First-principles data

Task: estimate the r2SCAN result for a neutral sulfur vacancy (V_S) (site 4 of 5) in monoclinic ordered Cd₀.₂Mg₀.₈S (space group Cm) (30-atom cell, from the pure elements).
Answer: defect formation energy 4.0 eV

Q: What does AM05 give for a neutral Ta vacancy in TaNbN2 (space group Pmm2) (32-atom cell)?
A: The density of states within about 0.4 eV of the Fermi level is 0.236 states/eV per atom.

Task: estimate the PBEsol+D3(BJ) result for a nitrogen substitutional on oxygen (N_O) in alpha-quartz silicon(IV) oxide (1 in 18).
Answer: net spin moment of the cell 1 μB and largest spin moment on one atom 0.283 μB

Q: What does SevenNet-0 (machine-learned potential) give for a neutral Si vacancy (site 2 of 2) in GeSi3O8 (space group Cmmm) (24-atom cell, from the pure elements)?
A: The defect formation energy is 14.3 eV.

Q: What does LDA give for tetragonal Mg₂AgAu (space group P4/mmm)?
A: The bulk modulus is 93 GPa.

Task: estimate the PBEsol result for a germanium substitutional on antimony (Ge_Sb) in hexagonal CsHgSb (space group P6₃/mmc) (1 in 8) (remark: doubtful: the moment doesn't fit the electron count, so bands are partly filled on this k-mesh).
Answer: calculated gap between filled and empty levels 0.000 eV

Q: What does HSE03 give for a (100)-oriented surface of tetragonal ordered Hf₀.₅Ti₀.₅O₂ (space group I4̄m2) (5.8 Å film) (remark: doubtful: the cells may differ in a second way, such as a distortion that only some of them made, so their differences needn't come from the stated change)?
A: The electron affinity is 3.7 eV.

Q: What does LDA give for a (010)-oriented surface of orthorhombic TlGaAlP₃ (space group Imm2) (4.0 Å film)?
A: The electron affinity is 4.1 eV.

Task: estimate the PBEsol result for a neutral nickel-on-lithium antisite (Ni_Li) (site 2 of 2) in tetragonal Li₂FeNiO₄ (space group I4̄m2) (32-atom cell, from the pure elements).
Answer: defect formation energy 3.4 eV

When HfO2 (phase not stated) is measured, the band gap is 6.0 eV (gate oxide).
Task: estimate the HSE03 result for Zr substituting for Hf in HfO2 (space group Pca21) (12.5% Zr).
Answer: calculated widest gap near the Fermi level 5.546 eV and calculated gap between filled and empty levels 5.546 eV

Q: What does PBE+D3(BJ) give for monoclinic Zr₂SnPtS₈ (space group C2/m)?
A: The volume is 21 Å³/atom.

Task: estimate the HSE06+D3(BJ)-ATM result for a neutral tungsten vacancy (V_W) (4-fold site) in monoclinic sodium indium double tungstate (space group P2) (24-atom cell).
Answer: calculated widest gap near the Fermi level 4.636 eV and calculated gap between filled and empty levels 4.636 eV